Calculated properties

1. O3 on the unhydroxylated, clean rutile TiO2(110) slab, coverage 0.87 per nm², intact: r2SCAN+rVV10 (remark: the gap nearly closes, so it's sensitive to the cell and method) shortest interfacial O-Ti bond, adsorbate O to substrate Ti 2.27 Å, largest change in O-O bond length on adsorption 0.022 Å
2. hexafluoroacetylacetone (enol) adsorbed on TiN(111), with a full layer of O in the places of the next N, coverage 1.08 per nm², intact: vdW-DF2 (remark: an idealized termination; a bond of the surface opens) shortest interfacial O-Ti bond, adsorbate O to substrate Ti 1.92 Å